Simulation summary

r2SCAN run on Pt4GaSn in No. 123 finished: E_f = -0.46 eV/atom
PET-OMat-S (machine-learned potential) run on YSnN2 in No. 166 finished: E_f = -0.51 eV/atom
PET-MAD-S 1.6 (machine-learned potential) run on Sr2AuN in No. 160 finished: E_f = -0.74 eV/atom
HSE06 run on Nb2HfC3 in No. 71 finished: E_f = -0.83 eV/atom
LDA run on CaNiC2 in No. 38 finished: E_f = -0.22 eV/atom
PBEsol run on Ti4IrZn in No. 123 finished: E_f = -0.44 eV/atom
SOGGA run on TiZr2Zn3 in No. 123 finished: E_f = -0.27 eV/atom
PET-OMat-S (machine-learned potential) run on TiCoCuIn in No. 216 finished: E_f = -0.15 eV/atom
LDA run on CsCl-type SrTe (remark: doubtful: it includes the strain energy of another functional's geometry) finished: E_f = -1.55 eV/atom
PET-OMAD-S (machine-learned potential) run on Tl2AgRhH6 in No. 164 finished: E_f = 0.04 eV/atom
MS-PBEl run on RbNbO3 in R3m finished: E_f = -2.41 eV/atom
r2SCAN+D3(BJ)-ATM run on stannite Zn2CuInS4 in No. 121 finished: E_f = -0.86 eV/atom
MACE-MPA-0 (machine-learned potential) run on Sn2AlNbO6 in No. 25 finished: E_f = -2.19 eV/atom
TM run on TlPSSe2 in No. 71 finished: E_f = -0.27 eV/atom
optB88-vdW run on ordered TaAl1.5In0.5 in No. 69 finished: E_f = 0.08 eV/atom
HSE06 run on Li2CdSnTeSe3 in No. 8 finished: E_f = -0.85 eV/atom
HSE06 run on BaReN3 in No. 63 finished: E_f = -0.25 eV/atom
PBEsol run on GaAl4Sb3As2 in No. 160 finished: E_f = -0.19 eV/atom
r2SCAN run on CdScS2 in R-3m finished: E_f = -1.37 eV/atom
PET-OMAD-S (machine-learned potential) run on Rb2AgBiCl6 in No. 225 finished: E_f = -1.33 eV/atom
LAK run on ScTiN2 in No. 166 (remark: doubtful: it includes the strain energy of another functional's geometry) finished: E_f = -1.97 eV/atom
HSE06 run on Au2CuSi in No. 123 (remark: doubtful: it includes the strain energy of another functional's geometry) finished: E_f = 0.11 eV/atom
AM05 run on HfTiWSi6 in No. 3 finished: E_f = -0.61 eV/atom
PBEsol run on Cd7Se5Te2 in No. 160 finished: E_f = -0.50 eV/atom